WRe2Pt2C2 [P63/mmc]; r²SCAN; density 18.67 g/cm³; cohesive energy 7.16 eV/atom; states at Fermi level 0.542 per eV per atom
Zr<sub>4</sub>Ge<sub>2</sub>Bi [Cmce]; r²SCAN; net magnetic moment 0.00 μB per atom
Mo<sub>36</sub>N<sub>19</sub> [Cm]; r²SCAN; bulk modulus 322 GPa
Ba<sub>6</sub>Mg<sub>19</sub>Al<sub>4</sub> [Immm]; r²SCAN; shear modulus 24 GPa; Young's modulus 57 GPa
ordered Hg<sub>0.8</sub>Cd<sub>0.2</sub>Te<sub>0.2</sub>Se<sub>0.8</sub> [I-4m2]; r²SCAN+rVV10; density 7.52 g/cm³; energy above competing phases 23 meV/atom; cohesive energy 2.05 eV/atom; states at Fermi level 0.01 per eV per atom
WRe2Rh3 [Pmma]; r²SCAN; calculated band gap 0.00 eV
Sr<sub>19</sub>In<sub>2</sub>Sn<sub>19</sub>O<sub>40</sub> [C2]; HSE06+D3; calculated band gap with spin-orbit coupling 0.43 eV; density 5.06 g/cm³; energy above competing phases 236 meV/atom
CsC8 [Cmmm]; r²SCAN; formation energy -0.07 eV per atom [lab value: CsC8 (phase not stated): formation enthalpy = -83.2 kJ/mol, or -0.0958 eV/atom]